## rutile ZnF2 (space group P42/mnm), electrons
r2SCAN with spin–orbit coupling results
Seebeck coefficient at 600 K and a carrier concentration of 1e+18 cm⁻³: -481 uV/K
Seebeck coefficient at 600 K and a carrier concentration of 1e+19 cm⁻³: -286 uV/K
Seebeck coefficient at 600 K and a carrier concentration of 1e+20 cm⁻³: -114 uV/K

## ULi4O5 (space group I4/m), electrons
HSE06 with spin–orbit coupling results
remark: The electrons are so heavy that they may hop rather than move in bands, which the calculation assumes
Seebeck coefficient at 600 K and a carrier concentration of 1e+18 cm⁻³: -858 uV/K
Seebeck coefficient at 600 K and a carrier concentration of 1e+19 cm⁻³: -660 uV/K
Seebeck coefficient at 600 K and a carrier concentration of 1e+20 cm⁻³: -461 uV/K
Seebeck coefficient at 600 K and a carrier concentration of 1e+21 cm⁻³: -260 uV/K

## AgScC2O6 (space group C2/c), electrons
r2SCAN with spin–orbit coupling results
Seebeck coefficient at 600 K and a carrier concentration of 1e+18 cm⁻³: -746 uV/K
Seebeck coefficient at 600 K and a carrier concentration of 1e+19 cm⁻³: -548 uV/K
Seebeck coefficient at 600 K and a carrier concentration of 1e+20 cm⁻³: -352 uV/K
Seebeck coefficient at 600 K and a carrier concentration of 1e+21 cm⁻³: -166 uV/K

## TaCuK2Se4 (space group Fddd), holes
HSE06 with spin–orbit coupling results
Seebeck coefficient at 600 K and a carrier concentration of 1e+18 cm⁻³: 722 uV/K
Seebeck coefficient at 600 K and a carrier concentration of 1e+19 cm⁻³: 523 uV/K
Seebeck coefficient at 600 K and a carrier concentration of 1e+20 cm⁻³: 327 uV/K
Seebeck coefficient at 600 K and a carrier concentration of 1e+21 cm⁻³: 149 uV/K

## SrYCuSe2S (space group Cmcm), holes
HSE06 with spin–orbit coupling results
Seebeck coefficient at 600 K and a carrier concentration of 1e+18 cm⁻³: 607 uV/K
Seebeck coefficient at 600 K and a carrier concentration of 1e+19 cm⁻³: 410 uV/K
Seebeck coefficient at 600 K and a carrier concentration of 1e+20 cm⁻³: 226 uV/K
Seebeck coefficient at 600 K and a carrier concentration of 1e+21 cm⁻³: 92 uV/K

## Sr3BiN (space group Pm-3m), holes
r2SCAN with spin–orbit coupling results
remark: The undoped crystal's own electrons and holes change the coefficient by 10 μV/K or more up to 10¹⁸ per cm³ at 600 K and up to 10¹⁹ at 900 K, and the second set's often at heavier doping and lower temperature too. Those values hang on the gap, and on giving electrons and holes the same relaxation time. r2SCAN usually makes a gap too narrow. HSE06 gives these bands a gap of 0.58 eV
Seebeck coefficient at 600 K and a carrier concentration of 1e+18 cm⁻³: 282 uV/K
Seebeck coefficient at 600 K and a carrier concentration of 1e+19 cm⁻³: 240 uV/K
Seebeck coefficient at 600 K and a carrier concentration of 1e+20 cm⁻³: 100 uV/K

## SnHgAg2Te2S2 (space group Fmm2), electrons
r2SCAN with spin–orbit coupling results
remark: The undoped crystal's own electrons and holes change the coefficient by 10 μV/K or more up to 10¹⁸ per cm³ at 300 K, up to 10¹⁹ at 600 K and up to 10²⁰ at 900 K, and the second set's often at heavier doping and lower temperature too. Those values hang on the overlap, and on giving electrons and holes the same relaxation time. r2SCAN can close a real gap. HSE06 gives these bands a gap of 0.29 eV
Seebeck coefficient at 600 K and a carrier concentration of 1e+18 cm⁻³: -16 uV/K
Seebeck coefficient at 600 K and a carrier concentration of 1e+19 cm⁻³: -54 uV/K
Seebeck coefficient at 600 K and a carrier concentration of 1e+20 cm⁻³: -90 uV/K

## Mo2Ag6O7ClF3 (space group P3m1), holes
HSE06 with spin–orbit coupling results
Seebeck coefficient at 600 K and a carrier concentration of 1e+18 cm⁻³: 717 uV/K
Seebeck coefficient at 600 K and a carrier concentration of 1e+19 cm⁻³: 518 uV/K
Seebeck coefficient at 600 K and a carrier concentration of 1e+20 cm⁻³: 321 uV/K
Seebeck coefficient at 600 K and a carrier concentration of 1e+21 cm⁻³: 128 uV/K

## HfBa2Te2S2 (space group I4/mmm), holes
HSE06 with spin–orbit coupling results
Seebeck coefficient at 600 K and a carrier concentration of 1e+18 cm⁻³: 460 uV/K
Seebeck coefficient at 600 K and a carrier concentration of 1e+19 cm⁻³: 306 uV/K
Seebeck coefficient at 600 K and a carrier concentration of 1e+20 cm⁻³: 146 uV/K
Seebeck coefficient at 600 K and a carrier concentration of 1e+21 cm⁻³: 57 uV/K

## SnMgP2 (space group I-42d), electrons
r2SCAN with spin–orbit coupling results
Seebeck coefficient at 600 K and a carrier concentration of 1e+18 cm⁻³: -483 uV/K
Seebeck coefficient at 600 K and a carrier concentration of 1e+19 cm⁻³: -311 uV/K
Seebeck coefficient at 600 K and a carrier concentration of 1e+20 cm⁻³: -217 uV/K
Seebeck coefficient at 600 K and a carrier concentration of 1e+21 cm⁻³: -119 uV/K

## GaAuSe2 (space group P42/m), holes
r2SCAN with spin–orbit coupling results
Seebeck coefficient at 600 K and a carrier concentration of 1e+18 cm⁻³: 619 uV/K
Seebeck coefficient at 600 K and a carrier concentration of 1e+19 cm⁻³: 421 uV/K
Seebeck coefficient at 600 K and a carrier concentration of 1e+20 cm⁻³: 231 uV/K
Seebeck coefficient at 600 K and a carrier concentration of 1e+21 cm⁻³: 84 uV/K

## Ba3As2O8 (space group R-3m), holes
r2SCAN with spin–orbit coupling results
Seebeck coefficient at 600 K and a carrier concentration of 1e+18 cm⁻³: 801 uV/K
Seebeck coefficient at 600 K and a carrier concentration of 1e+19 cm⁻³: 603 uV/K
Seebeck coefficient at 600 K and a carrier concentration of 1e+20 cm⁻³: 405 uV/K
Seebeck coefficient at 600 K and a carrier concentration of 1e+21 cm⁻³: 212 uV/K

## ScYBa3S6 (space group R-3c), electrons
HSE06 with spin–orbit coupling results
Seebeck coefficient at 600 K and a carrier concentration of 1e+18 cm⁻³: -704 uV/K
Seebeck coefficient at 600 K and a carrier concentration of 1e+19 cm⁻³: -506 uV/K
Seebeck coefficient at 600 K and a carrier concentration of 1e+20 cm⁻³: -306 uV/K
Seebeck coefficient at 600 K and a carrier concentration of 1e+21 cm⁻³: -98 uV/K

## Au2CaGeSe4 (space group I222), electrons
HSE06 with spin–orbit coupling results
Seebeck coefficient at 600 K and a carrier concentration of 1e+18 cm⁻³: -509 uV/K
Seebeck coefficient at 600 K and a carrier concentration of 1e+19 cm⁻³: -315 uV/K
Seebeck coefficient at 600 K and a carrier concentration of 1e+20 cm⁻³: -146 uV/K
Seebeck coefficient at 600 K and a carrier concentration of 1e+21 cm⁻³: -57 uV/K

## CuY3SiS7 (space group P63), holes
r2SCAN with spin–orbit coupling results
Seebeck coefficient at 600 K and a carrier concentration of 1e+18 cm⁻³: 678 uV/K
Seebeck coefficient at 600 K and a carrier concentration of 1e+19 cm⁻³: 480 uV/K
Seebeck coefficient at 600 K and a carrier concentration of 1e+20 cm⁻³: 284 uV/K
Seebeck coefficient at 600 K and a carrier concentration of 1e+21 cm⁻³: 105 uV/K

## ordered Hf0.5Ti0.5S2 (space group C2/m), electrons
HSE06 with spin–orbit coupling results
Seebeck coefficient at 600 K and a carrier concentration of 1e+18 cm⁻³: -693 uV/K
Seebeck coefficient at 600 K and a carrier concentration of 1e+19 cm⁻³: -495 uV/K
Seebeck coefficient at 600 K and a carrier concentration of 1e+20 cm⁻³: -302 uV/K
Seebeck coefficient at 600 K and a carrier concentration of 1e+21 cm⁻³: -135 uV/K